Simulation summary

Sc2Bi2AsCl (P3m1) | PBE+D3(BJ) | mean atomic volume 25.2 A^3/atom
Al2SeS (P-6m2), ε_biax = -2.4% in the (0001) plane | LDA | mean atomic volume 21.5 A^3/atom
LuGa3O6 (Cm), ε_biax = +2.4% in the (010) plane | SevenNet-0 (machine-learned potential) | mean atomic volume 12.5 A^3/atom
PbZnSSe (P3m1) | GGA-PBE | CBM effective mass 0.79 mₑ
LiZnC12 (P6/mmm) | GGA-PBEsol | bulk modulus B0 96 GPa
Al5InWO12 (P1) | HSE06@PBE | computed energy band gap 4.73 eV
L11 NiCu, pressure: 4.5 GPa | GGA-PBEsol | average band velocity magnitude at EF 3.561 10⁵ m/s
Tl2InI3 (Cmmm) | LAK | CBM effective mass 0.28 mₑ
CuSbBr4 (P2/m) | LDA | mean atomic volume 26.2 A^3/atom
OsGa3 (P42/mnm) | vdW-DF-cx | CBM effective mass 0.57 mₑ
Al4TeSe2S (P3m1) | r2SCAN+rVV10 | mean atomic volume 25.7 A^3/atom
stannite-type Cu2MnSnS4, ε_biax = +0.75% in the (100) plane | PET-OMat-S (machine-learned potential) | E_strain 0.448 meV per atom | average in-plane stress (tensile positive) 0.465 GPa
ScAlN2 (P-3m1) | GGA-PBEsol | formation energy from the elements -1.67 eV per atom
BiAlO3 (R-3c) | LDA | mean atomic volume 10.5 A^3/atom
AlB2N3 (Fmm2) | rev-vdW-DF2 | computed energy band gap 2.20 eV
BiInSb2Te6, nanosheet, biaxial in-plane strain ε = +2.4% | GGA-PBEsol (remark: doubtful) | electron affinity 4.68 eV
TiSnTe4 (P2/m), -1% uniaxial strain along [010] | r2SCAN+D3(BJ)-ATM | mean atomic volume 30.4 A^3/atom
YPtMg (P-62m) | PET-OMat-S (machine-learned potential) | shear modulus (VRH average) 28.58 GPa | Hill-averaged Young's modulus 76.88 GPa | elastic tensor component C11 114.4 GPa | elastic tensor component C12 62.99 GPa | elastic tensor component C13 69.20 GPa | elastic tensor component C33 111.7 GPa
Hf2Ti5IrSi8 (Pm) | PET-OMat-S (machine-learned potential) | formation energy from the elements -0.69 eV per atom
PbMgSeTe (P3m1) | LDA | direction-averaged hole mass mh (harmonic mean) 0.379 mₑ
SiC (Imm2) | GGA-PBEsol | bulk modulus B0 199 GPa [experiment: SiC (β (3C), F-43m): bulk modulus = 225 GPa (298 K, from elastic constants)]
C15 Au2Na, in the Au2Bi lattice | MACE-MPA-0 (machine-learned potential) | lowest zone-center optical phonon frequency (negative if imaginary) 50.28 1/cm
CdZnTe2 (P3m1), ε_biax = -3% in the (0001) plane | HSE06 | computed direct band gap 1.623 eV
Sn4P3 (R-3m), -0.75% axial strain in the [11-20] direction | GGA-PBE | mean atomic volume 23.8 A^3/atom
MgPbAs2 (P3m1) | PBEsol+D3 | density of states within about 0.2 eV of the Fermi energy 0.120 states/eV per atom
Pt3NiAl4 (R3) | r²SCAN | mean atomic volume 14.0 A^3/atom
KBiHf2O6 (Pmm2), +3% axial strain in the [100] direction | GGA-PBE | CBM effective mass 1.43 mₑ
Y2Ru2GeSi (Pmn2_1) | LAK | density of states within about 0.4 eV of the Fermi energy 0.614 states/eV per atom
MnPO3 (C2/m) | rev-vdW-DF2 | direction-averaged hole mass mh (harmonic mean) 2.655 mₑ | largest local magnetic moment (spin contribution) 4.473 Bohr magnetons
HfZrSiGeO8 (Cm) | GGA-PBE | average of the 6 shortest interatomic distances from the Zr site 2.092 Å
W2MoSi6 (C222), +4.5% [001]/[010] shear strain | SCAN (remark: doubtful: so small a gap may close between the k-points) | computed energy band gap 0.10 eV
Sc2InN3 (I4/mmm), -1% biaxial strain in the (001) plane | GGA-PBE | mean atomic volume 11.9 A^3/atom